Calculated properties

r2SCAN meta-GGA run on InGaZnO₄ (amorphous, low density, 5.53 g/cm³), O atom (bonded to 1 In, 1 Ga and 1 Zn; to 2 Ga and 3 Zn without the defect; 3.44 Å from the defect) at interstitial H (charge -1; as a hydroxyl; nearest metals Ga at 2.4 Å, Zn at 2.5 Å, Zn at 2.5 Å, Zn at 2.9 Å and Ga at 3.1 Å) (remark: such values missed their lab check; a learned potential made the glass; it may ionize in a larger cell; metals trap two of the electrons, and in HSE06 such forms are almost never as stable as charge +1; includes a lasting rearrangement of the glass) finished: ¹⁷O QCC (C_Q) = -2.93 MHz, η (EFG) = 0.60
r2SCAN meta-GGA run on amorphous mixed oxide of indium, gallium and zinc in the atomic proportions 2:1:3, O atom (bonded to 1 In and 2 Zn; to 2 In and 2 Zn without the defect; 3.15 Å from the defect) at an O vacancy (charge 0; the missing O was bonded to 1 In, 1 Ga and 2 Zn; nearest metals Zn at 1.7 Å, In at 1.7 Å, Ga at 2.0 Å, Zn at 2.4 Å and Zn at 3.5 Å) (remark: such values missed their lab check; a learned potential made the glass; it may ionize in a larger cell; includes a lasting rearrangement of the glass) finished: ¹⁷O QCC (C_Q) = 4.02 MHz, η (EFG) = 0.70
LAK on r2SCAN geometries run on amorphous mixed oxide of indium, gallium and zinc in the atomic proportions 1:1:2, O atom (bonded to 2 In and 1 Ga; 3.22 Å from the defect) at an O vacancy (charge 0; the missing O was bonded to 1 In, 1 Ga and 2 Zn; nearest metals In at 1.5 Å, Zn at 2.2 Å, Zn at 2.3 Å, Ga at 2.7 Å and Zn at 3.5 Å) (remark: such values missed their lab check; a learned potential made the glass) finished: ¹⁷O QCC (C_Q) = -4.09 MHz
HSE06 on r2SCAN geometries run on amorphous oxide of In and Ga in the atomic ratio 3:1, O atom (bonded to 3 In at 2.02 to 2.21 Å), no defects, quench #1 (remark: such values missed their lab check; a learned potential made the glass) finished: ¹⁷O QCC (C_Q) = 5.34 MHz
HSE06 on r2SCAN geometries run on amorphous mixed oxide of indium, gallium and zinc in the atomic proportions 1:2:1, O atom (bonded to 1 In, 1 Ga and 2 Zn; 3.69 Å from the defect) at interstitial H (charge -1; as H on metal; nearest metals In at 1.8 Å, Ga at 2.2 Å, Ga at 2.7 Å, Zn at 3.1 Å and In at 3.1 Å) (remark: such values missed their lab check; a learned potential made the glass; usually not the lowest form at this charge) finished: ¹⁷O QCC (C_Q) = -1.97 MHz
LAK on r2SCAN geometries run on amorphous mixed oxide of indium, gallium and zinc in the atomic proportions 5:1:3, O atom (bonded to 2 In, 1 Ga and 1 Zn; 3.10 Å from the defect) at an O vacancy holding one H (charge -1; as H on metal; the missing O was bonded to 1 Ga and 2 Zn; nearest metals In at 1.6 Å, In at 1.8 Å, Zn at 1.9 Å, Zn at 3.5 Å and In at 3.6 Å) (remark: such values missed their lab check; a learned potential made the glass; it may ionize in a larger cell; metals trap two of the electrons, and in HSE06 such forms are almost never as stable as charge +1) finished: ¹⁷O QCC (C_Q) = 1.87 MHz
LAK on r2SCAN geometries run on amorphous oxide of Ga and Zn in the atomic ratio 2:1, O atom (bonded to 3 Ga at 1.84 to 1.88 Å), no defects, quench #1 (remark: such values missed their lab check; a learned potential made the glass) finished: ¹⁷O QCC (C_Q) = 5.27 MHz
LAK on r2SCAN geometries run on amorphous In-Ga-Zn oxide (In:Ga:Zn = 2:1:1), O atom (bonded to 3 In; 3.24 Å from the defect) at an O vacancy holding two H (charge 0; as two H on metals; the missing O was bonded to 2 In and 2 Zn; nearest metals Zn at 2.0 Å, In at 2.1 Å, In at 2.2 Å, Zn at 2.5 Å and Zn at 3.4 Å) (remark: such values missed their lab check; a learned potential made the glass) finished: ¹⁷O QCC (C_Q) = 4.47 MHz
r2SCAN meta-GGA run on amorphous In-Ga-Zn oxide (In:Ga:Zn = 4:2:3), O atom (bonded to 1 Ga and 2 Zn; 2.81 Å from the defect) at interstitial H (charge -1; as a hydroxyl; nearest metals Zn at 2.4 Å, Ga at 2.5 Å, Zn at 3.0 Å, In at 3.2 Å and Ga at 3.3 Å) (remark: such values missed their lab check; a learned potential made the glass; it may ionize in a larger cell; metals trap two of the electrons, and in HSE06 such forms are almost never as stable as charge +1; includes a lasting rearrangement of the glass) finished: ¹⁷O QCC (C_Q) = 4.95 MHz, η (EFG) = 0.25
LAK on r2SCAN geometries run on amorphous mixed oxide of indium, gallium and zinc in the atomic proportions 3:1:1, O atom (bonded to 4 In; 3.23 Å from the defect) at an O vacancy holding one H (charge -1; as H on metal; the missing O was bonded to 3 In and 1 Ga; nearest metals Ga at 1.7 Å, In at 2.4 Å, In at 2.6 Å, In at 2.9 Å and In at 3.4 Å) (remark: such values missed their lab check; a learned potential made the glass; it may ionize in a larger cell; metals trap two of the electrons, and in HSE06 such forms are almost never as stable as charge +1; includes a lasting rearrangement of the glass) finished: ¹⁷O QCC (C_Q) = 2.05 MHz
HSE06 on r2SCAN geometries run on amorphous In-Ga-Zn oxide (In:Ga:Zn = 1:1:4), O atom (bonded to 3 In and 1 Zn; 3.89 Å from the defect) at interstitial H (charge +1; as a hydroxyl; nearest metals Zn at 2.5 Å, In at 2.6 Å, Ga at 2.7 Å, In at 2.8 Å and Zn at 2.9 Å) (remark: such values missed their lab check; a learned potential made the glass) finished: ¹⁷O QCC (C_Q) = 2.35 MHz
LAK on r2SCAN geometries run on amorphous Ga2O3, O atom (bonded to 3 Ga at 1.83 to 1.90 Å) (the lower in coupling of 2 such), defect-free, quenched sample 4 (remark: such values missed their lab check; a learned potential made the glass) finished: ¹⁷O QCC (C_Q) = 4.60 MHz